First-principles data

According to DFT (r2SCAN), rocksalt NdS has a bulk modulus of 113 GPa.

At the DFT (LDA) level, Sn3ScGe4 (Pm-3m, no. 221) shows a bulk modulus of 70 GPa.

At the SevenNet-0 (machine-learned potential) level, Mo2TiSi2C5 (R3m, no. 160) shows a bulk modulus of 220 GPa.

At the PET-OMat-S (machine-learned potential) level, ZrHf5CN5 (Cm, no. 8) shows a bulk modulus of 247 GPa.

According to MACE-MPA-0 (machine-learned potential), NiSrBaAsO6 (F-43m, no. 216) has a bulk modulus of 129 GPa.

According to SevenNet-l3i5 (machine-learned potential), AlAg4Sr5 (P4/mmm, no. 123) has a bulk modulus of 24 GPa.

At the PET-OMat-S (machine-learned potential) level, CoZrSi2 (P4/mmm, no. 123) shows a bulk modulus of 133 GPa.

According to DFT-PBE, α-PbCsI3 (Pm-3m, no. 221) has a bulk modulus of 15 GPa. As measured, PbCsI3 (orthorhombic Pnma) has a bulk modulus of 27.7 GPa (298 K, synchrotron XRD).

According to SevenNet-0 (machine-learned potential), WHfO5 (Pmc21, no. 26) has a bulk modulus of 24 GPa.

According to SevenNet-0 (machine-learned potential), Bi2MnNbBa (I-4m2, no. 119) has a bulk modulus of 48 GPa.

At the DFT-PBE level, Pt shows a bulk modulus of 246 GPa. In the lab, it shows a bulk modulus of 280 GPa (isothermal).

According to DFT-PBEsol, TiCaO3 (Pm-3m, no. 221) (with the lattice vectors of SrTiO3) has a bulk modulus of 159 GPa. In the lab, unstrained TiCaO3 (Pnma) shows a bulk modulus of 176 GPa.

At the DFT-PBEsol level, BiTaK2O6 (Fm-3m, no. 225) shows a bulk modulus of 152 GPa.

According to PET-OMat-S (machine-learned potential), BiAu2S3 (P21/c, no. 14) has a bulk modulus of 30 GPa.

According to PET-OMat-S (machine-learned potential), IrCo2Ni (R-3m) (remark: not the ground state) has a bulk modulus of 203 GPa.

According to PBE+D3(BJ), RuSe2 (P-3m1, no. 164) has a bulk modulus of 70 GPa.